First-principles data

vdW-DF2 run on NaSbO₂ (sodium antimonite) (C2/c) finished: volume = 16.4 Å³ per atom
HSE03 run on NaCl-type zinc selenide, ε_biax = +3% in the (001) plane, all other strains zero finished: lowest optical phonon at the zone centre (negative if imaginary) = -85.42 cm⁻¹